First-principles data

clean (100) surface of silicon with p(2×2) ordering of buckled dimers, surface Si atom (bonded to 3 Si, and to C of the adsorbate; 0.4 Å below the adsorbate-free surface's top heavy atom) beside intact adsorbed acetone, adsorbate coverage of 0.85 per nm² by r2SCAN on r2SCAN+rVV10 geometries → Bader charge of Si (ground state) 0.51 e, Bader charge of Si (with the core hole, counting its charge) -0.90 e
MeSO3H adsorbed on TiN(111), with a full layer of O in the places of the next N, molecular adsorption, coverage 1.08 nm⁻² by rev-vdW-DF2 (remark: not checked against measurements; an idealized termination; at best metastable, as a reacted form is lower in r2SCAN+rVV10; a bond of the surface opens) → adsorption energy (negative if bound) -0.80 eV
reaction HCl* → Cl* + H* on Si-terminated CoSi2(111) precovered with 16.1 Si per nm², lateral cell area: 1.12 nm² by RPBE//rev-vdW-DF2 (remark: not checked against measurements) → reaction energy (each species adsorbed separately) -1.30 eV
reaction CCHC* → CHC* + C* on Rh(111) precovered with 4.0 CO per nm², lateral cell area: 1.01 nm² by rev-vdW-DF2 → C-C distance in the transition state (breaking bond) 2.20 Å, magnitude of the transition state's imaginary frequency (rigid slab) 283 cm-1, net Bader charge on the adsorbate in the transition state -0.58 e, zero-point correction to the forward barrier -0.10 eV
beta-Si₃N₄ [P6₃/m], Si interstitial (Siᵢ), charge -1, spin 1/2, about Cs symmetry, nucleus: Si with 4 N at 1.83 to 1.84 Å and 1 Si at 2.28 Å, 2.28 Å from the atom with the most spin by r2SCAN on HSE06 geometries → net spin on the atom (in its Voronoi cell) -0.004 electrons
O vacancy near the amorphous HfO₂/amorphous InGa₃Zn₂O₈ interface, 0.7 Å into the amorphous InGa3Zn2O8 from interface 1, total charge 0, reaction: the O vacancy + H2 → 2 H on its cations by RPBE (remark: one path at one site in one model; an end point may not be fully relaxed; the products have a lower arrangement; not checked against measurements) → reaction energy (final less initial state) 1.06 eV
CH₂CH* → CH₂* + CH* on Si-terminated RhSi(011) (MnP type, lattice parameters b < a < c) by RPBE//rev-vdW-DF2 (remark: not checked against measurements) → reaction energy (each species adsorbed separately) 1.18 eV
(CH₃)₂NNH₂* dissociation into N(CH₃)₂* and NH₂* on Ir(111) by r2SCAN+rVV10//rev-vdW-DF2 (remark: not checked against measurements) → reaction energy (each species adsorbed separately) -0.96 eV
missing O atom with F added, near the boundary of amorphous Al₂O₃ on amorphous InGaZnO₄, 1.6 Å deep in a-InGaZnO₄, measured from interface 2 by HISS (remark: one site in one model; shallow levels aren't counted) → stable charge across the gap of amorphous InGaZnO4 1 e
gas-phase dissociative ionization e⁻ + Sn(OH)(dmamp) → Sn(OH) + dmamp⁺ (rearranged) + 2 e⁻, dmamp: 1-dimethylamino-2-methyl-2-propoxo by PBE0-D3(BJ)//ωB97X-D3(BJ) (remark: not checked against measurements) → thermochemical threshold energy at 0 K 8.81 eV
low-density amorphous InGaZnO₄ (5.24 g/cm³), O atom (bonded to 3 In; to 4 In without the defect; 2.93 Å from the defect) at an O vacancy holding one H (charge +1; as H on metal; the missing O was bonded to 2 In and 1 Ga; nearest metals Ga at 1.8 Å, In at 2.3 Å, In at 2.4 Å, Ga at 3.3 Å and In at 3.4 Å) by HSE06 on r2SCAN geometries (remark: such values missed their lab check; a learned potential made the glass) → quadrupole coupling C_Q of ¹⁷O 4.26 MHz
CF₂C(O)CHC(CF)O adsorbed on the Cu(111) surface by optB88-vdW//rev-vdW-DF2 (remark: the same calculation in rev-vdW-DF2 missed its lab check) → formation energy (against H2O(g), CH4(g), HF(g) and H2(g)) 10.41 eV